Crystal & Method & Remark & Segregation energy from the same defect in bulk TiN (negative if bound) [eV] \\
\hline
diffusion of the O interstitial or interstitialcy along the Σ11 (113)[1-10] symmetric tilt grain boundary in rock-salt TiN & r²SCAN & not checked against measurements & -6.40 \\